Simulation summary

- gaseous CH2FBr, name: bromofluoromethane: ωB97X-D3(BJ) H-C-H angle 113 degrees
- gaseous CH2FCl⁺, doublet, cation of: chlorofluoromethane: ωB97X-D3(BJ) H-C-H angle 106 degrees